{"formula": "substitutional Si at the Ni site of the Σ5 (310)[001] symmetric tilt grain boundary in CsCl-type NiAl", "case": "substituting for Ni 0.2 Å from the boundary plane, one solute atom per 0.78 nm²", "xc": "r2SCAN meta-GGA", "remark": "not checked against measurements; the solute relaxes over 1 Å off that site", "bulk-to-segregation-site energy difference for the solute, substitutional in bulk NiAl as reference (negative = exothermic segregation) [eV]": -1.57}